Computed values

GGA-PBEsol run on HgCd5S5Se (P3m1) finished: hole effective mass mh* harmonically averaged over directions = 0.227 m_0
GGA-PBE run on cubic LaAlO3 (Pm-3m), -0.8% uniaxial strain along [111] finished: calculated band gap = 3.47 eV [expt.: unstrained LaAlO3 (amorphous): band gap = 5.6 eV]